6H-ZnS [P63mc, hexagonal], (10-10) surface plane, 11.1 Å slab | LDA (remark: doubtful: it includes the strain energy of another functional's geometry) | surface energy γ: 1.06 J m⁻²
Ge1 O4 Si1 [C2221, orthorhombic], (110) surface plane, 10.2 Å slab | LDA | surface energy γ: 1.28 J m⁻²
In1 P1, (110) surface plane, 4.2 Å slab | PET-OMat-S (machine-learned potential) | surface energy γ: 0.47 J m⁻² [experimental value: surface energy = 0.86 J/m² ((110) face, fracture surface energy)]
Cr1 Mn2 Se3 [Immm, orthorhombic], (100) surface plane, 7.4 Å slab | PBEsol | surface energy γ: 0.81 J m⁻²
rock-salt CaO [Fm-3m], (001) surface, 9.7 Å film | PBE | surface energy γ: 0.64 J m⁻² [experimental value: CaO (Fm-3m): mean surface energy = 1.37 J/m² (296 K, surface enthalpy from heat of dissolution of powder, heat of solution calorimetry)]
Ti [P6/mmm], (0001) surface, 14.9 Å film | PBEsol | surface energy γ: 2.06 J m⁻² [experimental value: Ti (P63/mmc): mean surface energy = 1.7 J/m²]
β-MoSi2 [P6222], (0001) surface, 11.0 Å film | r²SCAN+rVV10 (remark: doubtful: it includes the strain energy of another functional's geometry) | surface energy γ: 2.41 J m⁻²
L11 NiCu, (10-10) surface plane, 4.3 Å slab | PET-OMat-S (machine-learned potential) | surface energy γ: 2.05 J m⁻²
TaPbSe2 [P-6m2], (11-20) surface, 6.8 Å film | AM05 (remark: doubtful: it includes the strain energy of another functional's geometry) | surface energy γ: 0.93 J m⁻²
Ag1 Sb2 Y1 [P4/nmm, tetragonal], (100) surface plane, 6.4 Å slab | PBEsol | surface energy γ: 1.06 J m⁻²
Al1 In1 N2 [Pmc21, orthorhombic], (010) surface plane, 5.8 Å slab | MACE-MPA-0 (machine-learned potential) | surface energy γ: 1.38 J m⁻²
Pt2Mo-type VNi2, (001) surface plane, 3.8 Å slab | PBE (remark: doubtful: it includes the strain energy of another functional's geometry) | surface energy γ: 2.66 J m⁻²
Au1 Pd1 [P4/nmm, tetragonal], (100) surface plane, 4.3 Å slab | PET-OMAD-S (machine-learned potential) | surface energy γ: 1.65 J m⁻²
As2 Ga3 Sb1 [I-4m2, tetragonal], (100) surface plane, 8.2 Å slab | MACE-MPA-0 (machine-learned potential) | surface energy γ: 0.48 J m⁻²
CoCu [P2/m], (001) surface, 12.1 Å film | MEAM (force field) | surface energy γ: 1.41 J m⁻²
Co2 Ru1 [P-3m1, trigonal], (0001) surface plane, 18.7 Å slab | LDA (remark: doubtful: it includes the strain energy of another functional's geometry) | surface energy γ: 2.88 J m⁻²